When Ga₄In₃TlC₆ (space group Pm, no. 6) is calculated with PBEsol, the formation energy is 0.9 eV per atom.

We ran r2SCAN+D4 on ZnSr₂O₂I₂ (space group I4/mmm, no. 139) (remark: doubtful: it includes the strain energy of another functional's geometry) and found that its formation energy is -2.3 eV per atom.

We ran LDA on Cu₄Pd (space group I4/m, no. 87) (remark: doubtful: it includes the strain energy of another functional's geometry) and found that its formation energy is 0.0 eV per atom.

When Pd₃Ca₂Si (space group R3̄m, no. 166) is calculated with AM05 (remark: doubtful: it includes the strain energy of another functional's geometry), the formation energy is -0.8 eV per atom.

When Ni₇Y₂ (space group R3̄m, no. 166) is calculated with r2SCAN+rVV10 (remark: doubtful: it includes the strain energy of another functional's geometry), the formation energy is -0.3 eV per atom.

We ran r2SCAN+D3(BJ) on BaMgS2O8 (space group R-3) and found that its formation energy is -2.3 eV per atom.

When AgOF (space group C2/m, no. 12) is calculated with r2SCAN, the formation energy is -0.6 eV per atom.

When BeSnPbSe₃ (space group P2₁/m, no. 11) is calculated with PBEsol, the formation energy is -0.5 eV per atom.

We ran PET-OMAD-S (machine-learned potential) on SnCuSb₂ (space group I4̄2d, no. 122) and found that its formation energy is 0.1 eV per atom.

We ran HSE06 on Hf2ZrCrN4 (space group Pmmm) and found that its formation energy is -1.5 eV per atom.

When tin monosulfide (SnS) (space group Cmc2₁, no. 36) is calculated with r2SCAN+rVV10, the formation energy is -0.6 eV per atom. Measurements on SnS (Pnma) find a formation enthalpy of -100 kJ/mol (298 K).

When Pt2NiAg (space group P4/mmm) is calculated with r2SCAN (remark: doubtful: it includes the strain energy of another functional's geometry), the formation energy is -0.1 eV per atom.

We ran r2SCAN on Pt₂GeSi (space group Pmc2₁, no. 26) and found that its formation energy is -0.6 eV per atom.

We ran WC on BaAlGaO4 (space group P63) (remark: doubtful: it includes the strain energy of another functional's geometry) and found that its formation energy is -2.6 eV per atom.

We ran PET-MAD-S 1.6 (machine-learned potential) on Rh₂Nb₂AsP (space group P2₁/m, no. 11) and found that its formation energy is -0.8 eV per atom.

When Au8In (space group I4/mmm) is calculated with r2SCAN+rVV10+SOC, the formation energy is -0.1 eV per atom.

We ran vdW-DF2 on In₃AuCa₃Ge₂ (space group P6̄2m, no. 189) (remark: doubtful: it includes the strain energy of another functional's geometry) and found that its formation energy is -0.5 eV per atom.

We ran HSE06 on W₂MoTaB₂ (space group Cmmm, no. 65) (remark: doubtful: it includes the strain energy of another functional's geometry) and found that its formation energy is -0.4 eV per atom.

We ran LDA on Pd8Sn3 (space group C2/m) (remark: doubtful: it includes the strain energy of another functional's geometry) and found that its formation energy is -0.5 eV per atom.

When Al₄Ni₃Rh (space group P4/mmm, no. 123) is calculated with r2SCAN+rVV10, the formation energy is -0.8 eV per atom.

We ran r2SCAN on Zn₄Ni₅Cr (space group P4/mmm, no. 123) and found that its formation energy is -0.1 eV per atom.

We ran r2SCAN on Al₆NiCu₃ (space group Amm2, no. 38) and found that its formation energy is -0.2 eV per atom.

We ran HSE06 on Ni₆PtCu₃Co₄ (space group P1, no. 1) (remark: doubtful: it includes the strain energy of another functional's geometry) and found that its formation energy is 0.0 eV per atom.

When Pb₄SrSe₄S (space group Immm, no. 71) is calculated with r2SCAN, the formation energy is -1.0 eV per atom.

When a sheet of ZrSnS4 (space group P21/m) (1 layer) is calculated with r2SCAN+rVV10 (remark: doubtful: it includes the strain energy of another functional's geometry), the formation energy is -1.1 eV per atom.

When Ni₄W₃NbGe₄ (space group Pm, no. 6) is calculated with PBEsol, the formation energy is -0.2 eV per atom.

We ran SCAN+rVV10 on Al2InSi3C3N3 (space group P31m) and found that its formation energy is -0.7 eV per atom.

We ran PBEsol on Pt₃Ni₃Co₄ (space group Cmmm, no. 65) (remark: doubtful: it relaxed to a cell whose proportions differ from the given one's by over 8%) and found that its formation energy is -0.1 eV per atom.

When Mo4As5P (space group Cm) is calculated with HSE06 (remark: doubtful: it includes the strain energy of another functional's geometry), the formation energy is -0.3 eV per atom.

We ran PET-OMat-S (machine-learned potential) on In₃Cd₃Pd₂ (space group Amm2, no. 38) and found that its formation energy is -0.3 eV per atom.

When SbSe2 (space group R-3m) is calculated with r2SCAN+rVV10 (remark: doubtful: it includes the strain energy of another functional's geometry), the formation energy is -0.2 eV per atom.

We ran MACE-MPA-0 (machine-learned potential) on SrAgVTe3 (space group P21/m) and found that its formation energy is -0.7 eV per atom.